First-principles data

r²SCAN run on Ti-Co-Ni compound Ti4CoNi3 (space group Amm2) (remark: doubtful: the cell and its end members may not have kept one structure) finished: ΔE_mix vs. Cmcm TiCo and Cmcm TiNi = 13.28 meV atom⁻¹